formula  system  theory  remark  nuclear quadrupole coupling constant C_Q of ¹⁷O [MHz]  EFG tensor asymmetry
amorphous InGaZnO4  O atom (bonded to 1 In, 1 Ga and 2 Zn; 3.03 Å from the defect) at an O vacancy (charge 0; the missing O was bonded to 1 In, 1 Ga and 1 Zn; nearest metals In at 1.6 Å, Ga at 1.6 Å, Zn at 2.7 Å, Zn at 3.1 Å and Ga at 3.4 Å)  r2SCAN  such values missed their lab check; a learned potential made the glass  1.97  0.78